Computed values

| crystal | space group | theory | net magnetic moment μ [μB per atom] |
|---|---|---|---|
| Hf(SeO$_{3}$)$_{2}$ | P$\bar{3}$ | r2SCAN+rVV10 | 0.00 |